perovskite MnVO3 [Pnma] | r2SCAN+U | m*$_{h}$,b 3.1 m_0 | effective hole mass parallel to a 4.2 m_0 | c-axis hole mass m$_{h}$,c 10 m_0
Cs$_{3}$ReO$_{5}$ [Cmcm] | r²SCAN | c-axis hole mass m$_{h}$,c 12 m_0
NaAsP₂O₈ [C2/m, no. 12] | r²SCAN | hole effective mass m$_{h}$* at 17° to the [10$\bar{1}$] axis 1.3 m_0 | m*$_{h}$,b 1.5 m_0 | hole effective mass m$_{h}$* at 13° to the [101] axis 12 m_0
P$_{2}$TeSe$_{6}$ [R3] | r2SCAN+rVV10 | valence-band hole effective mass within the ab plane 1.5 m_0 | c-axis hole mass m$_{h}$,c 2.2 m_0
C6H10BaNiO11 [Cc] | r2SCAN+U+rVV10 | hole mass 3° off the c-axis 37 m_0
Bi$_{3}$AsO$_{7}$ [P$\bar{1}$] | r²SCAN | m* of holes at 13° from the a-axis 2.0 m_0 | hole effective mass m$_{h}$* at 21° to the [1$\bar{1}$1] axis 3.5 m_0 | hole effective mass m$_{h}$* at 5° to the [011] axis 5.1 m_0
α-Li$_{3}$N | r²SCAN | valence-band hole effective mass within the ab plane 1.1 m_0 | c-axis hole mass m$_{h}$,c 5.2 m_0
C6H6F4N2O3 [P21] | r2SCAN+rVV10 | effective hole mass parallel to a 1.4 m_0 | m*$_{h}$,b 20 m_0